Task: estimate the DFT-r2SCAN result for the (010) face of RbCuHfS3 (space group Cmcm).
Answer: surface energy per unit area 0.33 J/m^2

Task: estimate the r2SCAN+U result for the (01-12) surface of Mn3TeO6 (space group R3) (remark: may be polar).
Answer: surface energy per unit area 0.92 J/m^2

Q: What does r2SCAN+rVV10 give for the (111) face of sinhalite (MgAlBO4)?
A: The surface energy per unit area is 1.92 J/m^2.

Q: What does DFT-r2SCAN give for the (331) face of Na2SrGe (space group Fm-3m) (remark: perhaps lowered by a distortion)?
A: The surface energy per unit area is 0.30 J/m^2.

Q: What does DFT-r2SCAN give for the (100) face of Ag5(BF4)2F4 (space group P-1)?
A: The surface energy per unit area is 0.25 J/m^2.

Task: estimate the DFT-r2SCAN result for the (10-11) face of U2IrZn3 (space group P63/mmc).
Answer: surface energy per unit area 1.59 J/m^2

Task: estimate the DFT-r2SCAN result for the (001) face of Sc2RhIr11Sn2B2 (space group P4mm).
Answer: surface energy per unit area 1.98 J/m^2

Task: estimate the DFT-r2SCAN result for the (331) face of Cs2MgGe4 (space group F-43m) (remark: may be polar).
Answer: surface energy per unit area 0.42 J/m^2

Q: What does r2SCAN+rVV10 give for the (301) face of KTlHg2Te4 (space group I-42m) (remark: perhaps lowered by a distortion)?
A: The surface energy per unit area is 0.18 J/m^2.

Q: What does DFT-r2SCAN give for the (121) face of KTiTe2 (space group P2/c)?
A: The surface energy per unit area is 0.18 J/m^2.

Q: What does r2SCAN+rVV10 give for the (130) face of Mg2(BO3)(OH) (space group Pnma)?
A: The surface energy per unit area is 0.94 J/m^2.

Q: What does DFT-r2SCAN give for the (010) face of Al3VO7 (space group C2) (remark: may be polar)?
A: The surface energy per unit area is 1.26 J/m^2.

Task: estimate the r2SCAN+rVV10 result for the (010) face of Cs8VAs14O3F (space group P1) (remark: perhaps lowered by a distortion).
Answer: surface energy per unit area 0.20 J/m^2

Q: What does DFT-r2SCAN give for the (112) face of tetragonal molybdenum monoboride?
A: The surface energy per unit area is 2.72 J/m^2.

Task: estimate the DFT-r2SCAN result for the (113) face of MnFeB2 (space group Amm2).
Answer: surface energy per unit area 2.73 J/m^2

Q: What does r2SCAN+rVV10 give for the (310) face of cadmium selenide (space group I432)?
A: The surface energy per unit area is 0.20 J/m^2.

Q: What does DFT-r2SCAN give for the (100) face of TiW7 (space group P4/mmm)?
A: The surface energy per unit area is 3.38 J/m^2.

Q: What does DFT-r2SCAN give for the (0001) surface of SbO2 (space group P-6m2)?
A: The surface energy per unit area is 0.23 J/m^2.

Task: estimate the DFT-r2SCAN result for the (10-13) face of CrRu3Al2 (space group P-3m1).
Answer: surface energy per unit area 2.61 J/m^2

Task: estimate the DFT-r2SCAN result for the (001) face of TmFePd6 (space group P4/mmm).
Answer: surface energy per unit area 1.77 J/m^2

Q: What does r2SCAN+U give for the (213) face of zinc-blende manganese(II) oxide (remark: may be polar)?
A: The surface energy per unit area is 1.32 J/m^2.

Task: estimate the DFT-r2SCAN result for the (001) face of Mo3Mn (space group P4/nmm).
Answer: surface energy per unit area 1.64 J/m^2

Q: What does DFT-r2SCAN give for the (112) surface of NbTcO4 (space group I41md)?
A: The surface energy per unit area is 1.54 J/m^2.

Task: estimate the DFT-r2SCAN result for the (20-1) face of Mg2Mn2C3 (space group C2/m).
Answer: surface energy per unit area 1.53 J/m^2

Task: estimate the DFT-r2SCAN result for the (118) face of Ti7Mn8Sn5 (space group I-4m2).
Answer: surface energy per unit area 1.45 J/m^2

Q: What does DFT-r2SCAN give for the (113) surface of MoCo (space group Cmme)?
A: The surface energy per unit area is 2.60 J/m^2.

Q: What does r2SCAN+rVV10 give for the (110) face of Li3In3Sn5 (space group P-43m)?
A: The surface energy per unit area is 0.67 J/m^2.

Q: What does DFT-r2SCAN give for the (212) face of Mn2FeRu (space group P4/mmm)?
A: The surface energy per unit area is 2.27 J/m^2.

Q: What does r2SCAN+rVV10 give for the (11-1) face of Tl4In2Se5 (space group P21/c) (remark: perhaps lowered by a distortion)?
A: The surface energy per unit area is 0.31 J/m^2.

Task: estimate the DFT-r2SCAN result for the (110) face of YCoC (space group P4/mmm).
Answer: surface energy per unit area 1.29 J/m^2

Q: What does r2SCAN+rVV10 give for the (011) face of Cs2Ba3Bi4 (space group Pnma)?
A: The surface energy per unit area is 0.52 J/m^2.

Task: estimate the r2SCAN+rVV10 result for the (001) face of Sr8CoBi3N3 (space group P4/mmm).
Answer: surface energy per unit area 0.76 J/m^2